Within rev-vdW-DF2//r²SCAN+rVV10, the etch step (*NH)SiF2(CH3) + H2O(g) → *NH2 + SiF2(CH3)(OH)(g) (H2O breaking the last Si-N back bond) on (101) surface of α-cristobalite SiO2 with a single-silanol density of 4.9 nm⁻² (A_cell = 1.63 nm²) (remark: not checked against measurements) is found to have an adsorption energy before reaction (negative if bound) of -0.64 eV, a reaction energy (from the separated reactants to the separated products) of -0.25 eV, a reaction energy (from the separated reactants to the adsorbed products, before desorption) of -0.66 eV and a desorption energy of the gaseous product of 0.41 eV. The reaction In(CH3)3(g) → In(CH3)2* + CH3* (dissociative adsorption) at two neighbouring rebonded atoms at a step's foot (bare Si and bare Si) on otherwise H-passivated Si(001)-2×1 surface with rebonded SB steps (in-plane supercell area 4.73 nm²) was studied in r²SCAN+rVV10 (remark: not checked against measurements), where its adsorption energy before reaction (negative if bound) equals -0.81 eV and its reaction energy (from the separated reactants to the product) equals -3.29 eV. Within HSE06-D3(BJ)//r²SCAN+rVV10 with a CCSD(T) cluster correction, the etch step (*N)2(*NH)SiBr + HF(g) → (*N)2(*NH)SiF + HBr(g) (HF replacing Br) on NH2/NH-terminated β-Si3N4(0001) (6.0 NH2/nm², 6.0 NH/nm²) (A_cell = 1.50 nm²) (remark: not checked against measurements) is found to have an adsorption energy before reaction (negative if bound) of -0.75 eV. The reaction HCl(g) → Cl* + H* (dissociative adsorption; Cl goes to the In adatom and H to the In rest atom) at an adatom and the nearest rest atom (bare In and bare In) on clean InN(0001)-2×2 with In adatoms (1.30 nm² cell) was studied in rev-vdW-DF2//r²SCAN+rVV10 (remark: not checked against measurements; its electronic state is in doubt; the path was followed in a higher electronic state; the surface has already gained unpaired spins), where its adsorption energy before reaction (negative if bound) equals -0.23 eV. The etch step *AlF + *O + HF(g) → *AlF-F + *O-H (HF splitting its H-F bond) on α-Al2O3(0001) covered by 5.1 terminal F and 5.1 bridging F atoms per nm² (at a site with one Al that starts bonded to O at 1.78, O at 1.80, O at 1.88, O at 1.92, O at 1.97 and F at 1.89 Å, 1.37 nm² cell) was studied in HSE06-D3(BJ)//r²SCAN+rVV10 (remark: not checked against measurements), where its adsorption energy before reaction (negative if bound) equals -0.74 eV. The ligand transfer F* + Hhfac → hfac* + HF, which hands hfac to a top Zr atom (originally bonded to 6 F) on β-ZrF4 (-111) surface (1.80 nm² slab cell) was studied in r²SCAN+rVV10 (remark: not checked against measurements), where its adsorption energy before reaction (negative if bound) equals -1.06 eV, its reaction energy (from the separated reactants to the separated products) equals -0.15 eV, its reaction energy (from the separated reactants to the adsorbed products, before desorption) equals -0.32 eV and its desorption energy of the gaseous product equals 0.17 eV. The reaction SnH4(g) → SnH3* + H* (dissociative adsorption; SnH3 goes to the Ge rest atom and H to the Ge adatom) at an adatom and the nearest rest atom (bare Ge and bare Ge) on adatom-reconstructed clean Ge(111)-2×2 (in-plane supercell area 1.66 nm²) was studied in rev-vdW-DF2//r²SCAN+rVV10 (remark: not checked against measurements), where its adsorption energy before reaction (negative if bound) equals -0.28 eV and its reaction energy (from the separated reactants to the product) equals -0.94 eV. Within RPBE//r²SCAN+rVV10, the ligand transfer F* + HBr → Br* + HF, which hands Br to a top Mg atom (originally bonded to 5 F) on MgF2(110) (1.58 nm² cell) (remark: not checked against measurements) is found to have an adsorption energy before reaction (negative if bound) of -0.24 eV.